Calculated properties

crystal, space group, theory, result
Ca2Sn3O8, R-3m, hybrid DFT (HSE06), theoretical min. direct gap 4.32 eV
Pb2O3, P2_1/c, hybrid DFT (HSE06), theoretical min. direct gap 2.17 eV; theoretical E_gap with SO coupling 1.97 eV